Formula, Symmetry, Case, Functional, Result
trigonal AlCu2GaO4, "P-3m1, trigonal", "biaxial ε_∥ = +3%, (0001) plane", PBE, lattice parameter a 3.037 Å; c lattice constant 11.35 Å; mass density 5.271 g/cm3; ⟨d_NN⟩ 1.902 Å; shortest Cu–neighbor distance in the first coordination shell 1.867 Å; largest Cu–ligand distance in the first coordination shell 1.871 Å
InGa2AlSb4, R3m, -3% biaxial strain in the (0001) plane, r2SCAN, lattice parameter a 4.287 Å; c lattice constant 44.06 Å; mass density 5.458 g/cm3; ⟨d_NN⟩ 2.653 Å; shortest Al–neighbor distance in the first coordination shell 2.642 Å; largest Al–ligand distance in the first coordination shell 2.657 Å